{"formula": "Ti₂CSn MAX phase", "case": "biaxially strained by +1.6% in the ordered crystal's own (0001) plane", "xc": "optB86b-vdW", "electronic density of states near the Fermi level (within about 0.4 eV) [states/eV per atom]": 0.504}
{"formula": "Sn3Ge5Si4C4", "sg": "Cm", "xc": "DFT-r2SCAN", "electronic density of states near the Fermi level (within about 0.4 eV) [states/eV per atom]": 0.269, "mixing energy relative to Ge₂SiC and Sn₂SiC in the Pmn21 structure [meV per atom]": -16.50}
{"formula": "Rh₂LiAs", "sg": "Fm-3m, cubic", "xc": "DFT-PBEsol", "electronic density of states near the Fermi level (within about 0.4 eV) [states/eV per atom]": 0.544}
{"formula": "FeB-type HfSi", "case": "point defect Nb_{Hf}, 1-in-16 replacement", "xc": "r2SCAN+D3(BJ)-ATM", "electronic density of states near the Fermi level (within about 0.4 eV) [states/eV per atom]": 0.267}
{"formula": "TiSi2-type TiGe₂", "case": "point defect Hf_{Ti}, doped with 25% hafnium", "xc": "DFT-PBEsol", "electronic density of states near the Fermi level (within about 0.4 eV) [states/eV per atom]": 0.365}
{"formula": "Zr₂Al₄C₅", "sg": "R-3m, rhombohedral", "xc": "DFT-PBEsol", "electronic density of states near the Fermi level (within about 0.4 eV) [states/eV per atom]": 0.152}
{"formula": "Ti₈CN₇", "sg": "Cmmm, orthorhombic", "xc": "TPSS", "electronic density of states near the Fermi level (within about 0.4 eV) [states/eV per atom]": 0.392}
{"formula": "Nb₂InScS₄Se₄", "sg": "Cm, monoclinic", "xc": "PBE+D3(BJ)", "electronic density of states near the Fermi level (within about 0.4 eV) [states/eV per atom]": 0.255}